Al3Cu2Sc (P6/mmm) by HSE06 → lowest zone-center optical phonon frequency (negative if imaginary) 85.51 1/cm
InTi2Hf3 (Cmmm), at p = 1.5 GPa by WC → density of states N(E) averaged over approximately EF ± 0.2 eV 1.236 states/eV per atom